Simulation summary

At the HSE level, the tantalum-scandium pair ($\mathrm{Ta_{Hf}}$–$\mathrm{Sc_{Hf}}$) in ferroelectric orthorhombic hafnium dioxide (ground-state configuration in each charge state) (remark: not checked against measurements) shows an algebraically smallest eigenvalue of P$_{ij}$, the elastic dipole tensor, in the 0 charge state (positive if the crystal expands) of -5.3 eV, an intermediate eigenvalue of the elastic dipole tensor in charge state 0 (positive for lattice expansion) of -4.3 eV and a largest principal value of the elastic dipole tensor in charge state 0 (positive for lattice expansion) of -2.9 eV.

At the HSE level, the nitrogen-boron pair ($\mathrm{N_{O}}$–$\mathrm{B_{Si}}$) in α-quartz silicon dioxide in P3$_{2}$21, trigonal (ground-state configuration in each charge state) (remark: the spin is unsure; the supercell may bias an open shell's anisotropy; not checked against measurements) shows an algebraically smallest eigenvalue of P$_{ij}$, the elastic dipole tensor, in the 0 charge state (positive if the crystal expands) of -2.8 eV, an intermediate eigenvalue of the elastic dipole tensor in charge state 0 (positive for lattice expansion) of -2.4 eV and a largest principal value of the elastic dipole tensor in charge state 0 (positive for lattice expansion) of 0.3 eV.

At the HSE level, the hydrogen-calcium pair ($\mathrm{H_{i}}$–$\mathrm{Ca_{Al}}$) in wurtzite aluminium nitride (ground-state configuration in each charge state) (remark: the pair may not be bound; not checked against measurements) shows a lowest eigenvalue of the elastic dipole tensor in charge state -2, with the Fermi level at the VBM (positive for lattice expansion) of 8.1 eV, an intermediate principal component of the defect elastic dipole in charge state -2, Fermi energy at the valence-band maximum, positive for a defect that expands the host of 29.5 eV and a P$_{max}$(q = -2, E$_{F}$ = E$_{VBM}$), largest eigenvalue of the elastic dipole tensor (positive = expansion) of 31.0 eV.

According to DD-r2SCAN, titanium on the aluminum site in rhombohedral lanthanum aluminum oxide (ground-state configuration in each charge state) (remark: rough, as the host's stress is far from linear; the supercell may bias an open shell's anisotropy; not checked against measurements) has an algebraically smallest eigenvalue of P$_{ij}$, the elastic dipole tensor, in the 0 charge state (positive if the crystal expands) of 9.4 eV, an intermediate eigenvalue of the elastic dipole tensor in charge state 0 (positive for lattice expansion) of 12.3 eV and a largest principal value of the elastic dipole tensor in charge state 0 (positive for lattice expansion) of 14.0 eV.

According to DD-r2SCAN, the lithium-lithium pair ($\mathrm{Li_{Zn}}$–$\mathrm{Li_{Zn}}$) in zincite (zinc(II) oxide) (ground-state configuration in each charge state) (remark: not checked against measurements) has an algebraically smallest eigenvalue of P$_{ij}$, the elastic dipole tensor, in the 0 charge state (positive if the crystal expands) of -1.4 eV, an intermediate eigenvalue of the elastic dipole tensor in charge state 0 (positive for lattice expansion) of 1.9 eV and a largest principal value of the elastic dipole tensor in charge state 0 (positive for lattice expansion) of 5.5 eV.

According to HSE, Li on Ga's site next to Zn on Ga's site in wurtzite GaN in P63mc (in its lowest form at each charge) (remark: the pair may not be bound; not checked against measurements) has a lowest eigenvalue of the elastic dipole tensor in charge state -2, with the Fermi level at the VBM (positive for lattice expansion) of 3.1 eV, an intermediate principal component of the defect elastic dipole in charge state -2, Fermi energy at the valence-band maximum, positive for a defect that expands the host of 5.0 eV and a P$_{max}$(q = -2, E$_{F}$ = E$_{VBM}$), largest eigenvalue of the elastic dipole tensor (positive = expansion) of 8.0 eV.

At the GGA-PBEsol level, the vacancy-niobium pair ($\mathrm{v_{Ni}}$–$\mathrm{Nb_{Ni}}$) in fcc nickel (at the energy minimum of the migration path) (remark: the same calculation in RPBE missed its lab check) shows a lowest eigenvalue of the elastic dipole tensor (positive for lattice expansion) of -0.2 eV, a P$_{2}$, elastic dipole tensor eigenvalue with P$_{1}$ ≤ P$_{2}$ ≤ P$_{3}$ (positive for expansion) of 3.6 eV and a largest principal value of the elastic dipole tensor (positive for lattice expansion) of 4.6 eV.

At the DD-r2SCAN level, Ga on Sb's site in zinc-blende GaSb in F-43m (in its lowest form at each charge) (remark: not checked against measurements) shows a lowest eigenvalue of the elastic dipole tensor in charge state -1, with the Fermi level at the VBM (positive for lattice expansion) of -7.3 eV, an intermediate principal component of the defect elastic dipole in charge state -1, Fermi energy at the valence-band maximum, positive for a defect that expands the host of -1.3 eV and a P$_{max}$(q = -1, E$_{F}$ = E$_{VBM}$), largest eigenvalue of the elastic dipole tensor (positive = expansion) of -1.3 eV.

At the HSE level, Cu on Ga's site next to S on As's site in zinc-blende GaAs in F-43m (in its lowest form at each charge) shows an algebraically smallest eigenvalue of P$_{ij}$, the elastic dipole tensor, in the 0 charge state (positive if the crystal expands) of -8.2 eV, an intermediate eigenvalue of the elastic dipole tensor in charge state 0 (positive for lattice expansion) of -2.3 eV and a largest principal value of the elastic dipole tensor in charge state 0 (positive for lattice expansion) of -1.8 eV.

At the r²SCAN level, a missing carbon atom neighboring vanadium on the silicon site in 4H-carborundum (ground-state configuration in each charge state) (remark: not checked against measurements) shows a lowest eigenvalue of the elastic dipole tensor in charge state +1, with the Fermi level at the VBM (positive for lattice expansion) of -6.2 eV, an intermediate principal component of the defect elastic dipole in charge state +1, Fermi energy at the valence-band maximum, positive for a defect that expands the host of 3.0 eV and a P$_{max}$(q = +1, E$_{F}$ = E$_{VBM}$), largest eigenvalue of the elastic dipole tensor (positive = expansion) of 3.0 eV.

At the HSE level, the vacancy-boron pair ($\mathrm{v_{N}}$–$\mathrm{B_{Si}}$) in orthorhombic disilicon dinitride oxide (Si$_{2}$N$_{2}$O) in Cmc2$_{1}$, orthorhombic (ground-state configuration in each charge state) (remark: not checked against measurements) shows an algebraically smallest eigenvalue of P$_{ij}$, the elastic dipole tensor, in the 0 charge state (positive if the crystal expands) of -23.9 eV, an intermediate eigenvalue of the elastic dipole tensor in charge state 0 (positive for lattice expansion) of -8.7 eV and a largest principal value of the elastic dipole tensor in charge state 0 (positive for lattice expansion) of 2.8 eV.

According to r²SCAN, the nitrogen-gallium pair ($\mathrm{N_{O}}$–$\mathrm{Ga_{Zr}}$) in monoclinic zirconium oxide in P2$_{1}$/c, monoclinic (ground-state configuration in each charge state) (remark: not checked against measurements) has a lowest eigenvalue of the elastic dipole tensor in charge state +4, with the Fermi level at the VBM (positive for lattice expansion) of -0.9 eV, an intermediate principal component of the defect elastic dipole in charge state +4, Fermi energy at the valence-band maximum, positive for a defect that expands the host of 14.5 eV and a P$_{max}$(q = +4, E$_{F}$ = E$_{VBM}$), largest eigenvalue of the elastic dipole tensor (positive = expansion) of 17.1 eV.